Calculated properties

r2SCAN+rVV10 run on slab model of the monoclinic Hf0.5Zr0.5O2 (111) surface (P21/c, free-standing, 5 cation layers), alternating planes of hafnium and zirconium, oxygen atoms added as peroxide, 4 on each face per 49 Å² cell (remark: not checked against measurements) finished: Δd_1,2/d_bulk (cation layers counted from the higher-vacuum-level face) = 0.9 %, Δd_2,3/d_bulk (cation layers counted from the higher-vacuum-level face) = 0.5 %, Δd_3,4/d_bulk (cation layers counted from the higher-vacuum-level face) = 0.5 %, Δd_4,5/d_bulk (cation layers counted from the higher-vacuum-level face) = 0.4 %
r2SCAN+rVV10 run on freestanding (100)-oriented antipolar Pbca HfO2 thin film with a thickness of 6 cation layers, hkl in the 10.0 × 5.2 × 5.0 Å cell setting, 2 NH3/26 Å² adsorbed on each face (remark: not checked against measurements) finished: cation layer 1–2 spacing change vs. bulk (layer 1 at surface, avg. of both sides) = -0.6 %, cation layer 2–3 spacing change vs. bulk (layer 1 at surface, avg. of both sides) = 0.0 %, cation layer 3–4 spacing change vs. bulk (layer 1 at surface, avg. of both sides) = -0.1 %
r2SCAN+rVV10 run on slab model of the monoclinic ZrO2 (100) surface (P21/c, free-standing, 8 cation layers), no adsorbates (remark: this method missed its lab check) finished: cation layer 1–2 spacing change vs. bulk (layer 1 at surface, avg. of both sides) = -2.1 %, cation layer 2–3 spacing change vs. bulk (layer 1 at surface, avg. of both sides) = 0.2 %, cation layer 3–4 spacing change vs. bulk (layer 1 at surface, avg. of both sides) = -0.1 %, cation layer 4–5 spacing change vs. bulk (layer 1 at surface, avg. of both sides) = 0.1 %